First-principles data

According to Stillinger-Weber (force field), ordered Cd0.25Hg0.25Zn0.5Se0.125S0.875 (space group Pm, no. 6) has an average volume per atom of 22.7 Å³ per atom.
According to PBEsol, LiCuAg3Zn4 (space group Imm2, no. 44) has an average volume per atom of 14.3 Å³ per atom.
At the r2SCAN+rVV10 level, SrGe2IBr5 (space group Cm, no. 8) shows an average volume per atom of 33.1 Å³ per atom.
At the HSE06 level, CaV2O6 (space group C2/c) shows an average volume per atom of 16.2 Å³ per atom.
At the HSE06+D3 level, Hg3P2Cl2 (space group P-1, no. 2) shows an average volume per atom of 27.7 Å³ per atom.
According to MACE-MPA-0 (machine-learned potential), CsPdO6I (space group P312, no. 149) has an average volume per atom of 18.5 Å³ per atom.
At the MACE-MPA-0 (machine-learned potential) level, InAl4N2P3 (space group Cm, no. 8) shows an average volume per atom of 17.5 Å³ per atom.
According to PBEsol, ZrTaSi2C4 (space group P1) has an average volume per atom of 12.1 Å³ per atom.
According to PBEsol, Cu6InSn (space group P-6m2, no. 187) has an average volume per atom of 13.7 Å³ per atom.
At the PET-OMat-S (machine-learned potential) level, VMoNi12Ga2 (space group I4/mmm, no. 139) shows an average volume per atom of 11.4 Å³ per atom.
At the PBEsol level, Zr2InN (space group R-3m) shows an average volume per atom of 17.0 Å³ per atom.
At the PBEsol level, BaMgPb (space group P4/nmm, no. 129) shows an average volume per atom of 33.0 Å³ per atom.
At the PBEsol level, Ca2NiCuSn4 (space group Amm2) shows an average volume per atom of 22.9 Å³ per atom.
At the PBEsol level, MnIr3 (space group P-6m2) shows an average volume per atom of 13.2 Å³ per atom.
At the HSE06 level, Ca2CoNaN (space group P4/mmm, no. 123) shows an average volume per atom of 19.4 Å³ per atom.
According to PBEsol, RuTlTeO6 (space group P312, no. 149) has an average volume per atom of 13.5 Å³ per atom.